Cu23MgO24 in P-1 was studied in r2SCAN+U, where its volume per atom equals 10.4 A^3/atom.